First-principles data

Q: What does RPBE//rev-vdW-DF2 give for the reaction TiCpCl3* → TiCpCl2* + Cl* on Si-terminated C54-TiSi2(111) precovered with 3.7 N(CH3)2 per nm² (slab area 1.36 × 10⁻¹⁴ cm² per cell) (remark: the layer rearranges into a higher form than its reference, and a lower one may exist; it binds differently on the clean surface)?
A: The difference in gas-referenced transition-state energy between the covered and clean surfaces (covered − clean) is 0.13 eV.

Task: estimate the G0W0@ωB97X-D3(BJ)//ωB97X-D3(BJ) result for gaseous AlCl2(Me-amd) (name: dichloro(N,N'-dimethylacetamidinato)aluminium) (remark: not checked against measurements).
Answer: IE of occupied level 14, numbered from the top with degenerate levels merged 15.5 eV, IE of occupied level 15, numbered from the top with degenerate levels merged 16.5 eV, IE of occupied level 16, numbered from the top with degenerate levels merged 17.2 eV, IE of occupied level 17, numbered from the top with degenerate levels merged 17.3 eV, IE of occupied level 18, numbered from the top with degenerate levels merged 18.4 eV and IE of occupied level 19, numbered from the top with degenerate levels merged 22.0 eV